Calculated properties

At the DD-PBE0 on HSE06 geometries level, a complex of a fluorine atom occupying an oxygen lattice site and a titanium atom occupying a hafnium lattice site in polar orthorhombic HfO2 [Pca21, no. 29] (charge -1, spin 1, on the O site with 3 Hf at a mean 2.10 Å, about C1 symmetry, nucleus: O with 3 Hf at 2.10 to 2.16 Å and 1 Ti at 2.19 Å, 2.19 Å from the atom with the most spin) (remark: the electron may be partly the host's own; the sign means little, as η is near 1) shows a ¹⁷O CQ of -1.12 MHz.

According to r2SCAN on HSE06 geometries, a tungsten atom occupying a zirconium lattice site in monoclinic ZrO2 (charge 0, spin 1, about C1 symmetry, nucleus: O with 1 W at 2.12 Å and 3 Zr at 2.15 to 2.26 Å, 2.12 Å from the atom with the most spin) has a ¹⁷O CQ of -2.04 MHz and a N↑ − N↓ in the atom's Voronoi cell of 0.060 electrons.